Computed values

| Formula | Space group | Case | Functional | Remark | Result |
|---|---|---|---|---|---|
| LaRuSbO₆ | P312 | (112̄0) surface, 5.3 Å thick film | r2SCAN | - | magnetic moment 0.2 μB/atom |
| Ba₂SiSe₄ | P2₁/m | Sn dopant on a Si site (SnSi), 1-in-4 replacement | PET-MAD-S 1.6 (machine-learned potential) | - | substitution energy 0.8 eV |
| Ba3Cr2O8 | R-3m | Sr substituting for Ba (6-fold site), 1 in 6 | HSE06 | doubtful: the cells may differ in a second way, such as a distortion that only some of them made, so their differences needn't come from the stated change | D(E) averaged from about 0.4 eV below to about 0.4 eV above EF 0.000 states/eV per atom |
| Mn₂Co₄AlSi | C2/m | - | HSE06 | - | theoretical Eg 0.0 eV |
| SnGeO4 | Pmmm | Pb substituting for Sn (site 2 of 2), 1 in 6 | HSE06 | - | theoretical max. energy gap near EF 2.332 eV; theoretical highest occupied to lowest unoccupied eigenvalue gap 2.332 eV |
| MgLaNO | Pca2₁ | (1 0 0) surface, 5.7 Å thick film | SevenNet-l3i5 (machine-learned potential) | - | E_surf 0.7 J/m2 |
| Ti₃MoSi₄ | Pmmm | neutral Mo vacancy (VMo), calculated in a cell of 32 atoms | optPBE-vdW | - | D(E) averaged from about 0.4 eV below to about 0.4 eV above EF 0.663 states/eV per atom |
| TiWN₂ | P3m1 | neutral N vacancy (VN) (next to 4 Ti), 32-atom host supercell, chemical potentials taken from the elemental phases | r2SCAN | - | formation enthalpy 3.5 eV |
| chalcopyrite CuBSe2 | - | B-site Zn, 1 out of 8 | r2SCAN | - | substitution energy -0.9 eV |
| PtAuBi₂ | R3̄m | neutral Bi vacancy (VBi), calculated in a cell of 28 atoms | r2SCAN | - | D(E) averaged from about 0.4 eV below to about 0.4 eV above EF 0.472 states/eV per atom |
| Ti2Sn | P63/mmc | Zr substituting for Ti (14-fold site), 1 in 24 | PET-OMat-S (machine-learned potential) | - | substitution energy -0.3 eV |
| Co3Ni | R-3m | (11-20) surface, 6.1 Å film | r²SCAN+rVV10 | doubtful: it includes the strain energy of another functional's geometry | E_surf 2.9 J/m2 |